Simulation summary

Task: estimate the r²SCAN+rVV10 result for the band of the symmetric C-H stretch of CH3 bonded to C (mixed with the antisymmetric C-H stretch of CH2 bonded to C and N; the higher in wavenumber of 2 such; one mode per cell) at the reacting site before the step (O)2Hf(NEtMe)2* + H2O → (O)2Hf(NEtMe)(OH)* + HNEtMe (earlier: Hf(NEtMe)4 binds at O-H and loses NEtMe as HNEtMe, then the grafted group loses NEtMe as HNEtMe to another O-H) on amorphous SiO₂ surface with 4.1 OH groups per nm² (computational cell 1.5 nm² in area) (remark: not checked against measurements; one small patch, and a learned potential made the glass).
Answer: infrared intensity (per cell, field normal to the surface) 6.7 km/mol